crystal  functional  H-H distance in the transition state (breaking bond) [Å]  H-Cl distance in the transition state (forming bond) [Å]  magnitude of the transition state's imaginary frequency (rigid slab) [cm-1]  net Bader charge on the adsorbate in the transition state [e]  zero-point correction to the forward barrier [eV]
H2(ads) + Cl(ads) → HCl(ads) + H(ads) on Al/Rh-terminated RhAl(110)  rev-vdW-DF2  1.25  1.46  450  -0.34  -0.09